compound; case; theory; remark; result
glassy HfO2; reaction Hf-O + H2O → Hf-OH + H-O of one molecule with one Hf-O bond, attack at the Hf of one HfO6 unit, on a typical 2.2 Å bond whose leaving O is shared by 4 Hf at 99°, 102° and 105° to it; PBE0-D3(BJ) on r2SCAN+rVV10 geometries; "a learned potential made the glass; the attacked bond doesn't fully break"; calculated Γ–Γ gap of the periodic cell in the product configuration 6.09 eV
SiBCN (amorphous, 8 at% H, model formula Si28B24N54C8H10); reaction B-N + NH3 → B-NH2 + H-N of one molecule with one B-N bond, at a single typical bond 1.58 Å long, where the attacked boron has 3 B–N bonds and the leaving nitrogen has 3 N–B and 1 N–Si bonds, the reacting one at 103°, 106° and 136° to the others; PBE0-D3(BJ) on r2SCAN+rVV10 geometries; "the glass is a bond-switching model; this glass's gap and easiest reactions may be those of defects"; "calculated supercell bandgap at the Γ point prior to insertion of the molecule 3.82 eV; calculated Γ-point band gap of the supercell in the pre-reaction complex 4.50 eV; calculated E_g(Γ) at the transition state 3.59 eV; calculated Γ–Γ gap of the periodic cell in the product configuration 3.59 eV"
Si40C44H60 model of a-SiC:H at 42 at% H; reaction Si-Si + H2O → Si-OH + H-Si of one molecule with one Si-Si bond, scission of a representative 2.41 Å Si–Si bond, attacked end attached to 3 C and 1 Si, leaving end to 3 C and 1 Si at 100°, 104° and 118° relative to the scissile bond; PBE0-D3(BJ) on r2SCAN+rVV10 geometries; "the glass is a bond-switching model; the highest of 2 saddles"; calculated E_g(Γ) at the transition state 3.44 eV
glassy Hf2Si2O5N2; reaction Si-N + NH3 → Si-NH2 + H-N of one molecule with one Si-N bond, one bond picked for low TS energy, r = 1.78 Å, attacked Si coordination: 2 O + 2 N, leaving N coordination: 1 Si + 3 Hf (98°, 112°, 136° to the bond); PBE0-D3(BJ) on r2SCAN+rVV10 geometries; a learned potential made the glass; "calculated supercell bandgap at the Γ point prior to insertion of the molecule 4.96 eV; calculated Γ-point band gap of the supercell in the pre-reaction complex 4.93 eV; calculated Γ–Γ gap of the periodic cell in the product configuration 5.10 eV"
SiOCN (amorphous, 11 at% H, model formula Si40O40N18C10H14); reaction Si-C + H2O → Si-OH + H-C of one molecule with one Si-C bond, one bond selected for low E_TS, r = 1.98 Å, θ(Si–C–X) = 101°/102°/140°, nearest neighbors of attacked Si: 3 O and 1 C, of leaving C: 2 H and 2 Si; r2SCAN+rVV10; the glass is a bond-switching model; "calculated supercell bandgap at the Γ point prior to insertion of the molecule 4.68 eV; calculated Γ-point band gap of the supercell in the pre-reaction complex 4.78 eV; calculated E_g(Γ) at the transition state 4.28 eV; calculated Γ–Γ gap of the periodic cell in the product configuration 4.81 eV"
glassy Si2N2O; reaction Si-O + NH3 → Si-NH2 + H-O of one molecule with one Si-O bond, for one representative 1.61 Å Si–O bond, attacked Si coordinated by 1 O and 3 N, leaving O by 2 Si, Si–O–Si angle 163°; r2SCAN+rVV10; a learned potential made the glass; "calculated supercell bandgap at the Γ point prior to insertion of the molecule 3.60 eV; calculated Γ-point band gap of the supercell in the pre-reaction complex 3.61 eV; calculated Γ–Γ gap of the periodic cell in the product configuration 3.49 eV"
porous organosilicate glass (SiCOH) with two methyl groups to three Si (modelled as Si27C18O45H54); reaction Si-CH3 + H2O → Si-OH + CH4 of one molecule with one Si-CH3 bond, at one 1.83 Å bond picked for a low transition state, with the attacked Si bonded to 3 O and 1 C, and the leaving C to 3 H and 1 Si at angles of 110°, 110° and 112° to the bond; PBE0-D3(BJ) on r2SCAN+rVV10 geometries; the glass is a bond-switching model; "calculated supercell bandgap at the Γ point prior to insertion of the molecule 7.82 eV; calculated Γ-point band gap of the supercell in the pre-reaction complex 7.85 eV; calculated E_g(Γ) at the transition state 7.29 eV; calculated Γ–Γ gap of the periodic cell in the product configuration 7.83 eV"
glassy AlN; reaction Al-N + NH3 → Al-NH2 + H-N of one molecule with one Al-N bond, attack at the Al of one AlN4 unit, on a typical 1.9 Å bond whose leaving N is shared by 4 Al at 112°, 116° and 121° to it; PBE0-D3(BJ) on r2SCAN+rVV10 geometries; "a learned potential made the glass; the attacked bond doesn't fully break"; "calculated E_g(Γ) at the transition state 4.42 eV; calculated Γ–Γ gap of the periodic cell in the product configuration 4.60 eV"